DFT results

Ge1 La1 Ni1 (space group I4_1md), fixed LaIrGe cell
functional: r²SCAN
⟨dNN⟩: 2.663 angstrom
⟨dNN⟩ (Ni site, 3-fold coordination): 2.450 angstrom

ordered Mg0.4Zn0.6O (space group Cm), fixed Cd2Zn3O5 cell
functional: HSE
⟨dNN⟩: 2.054 angstrom
⟨dNN⟩ (Mg site, 4-fold coordination): 2.057 angstrom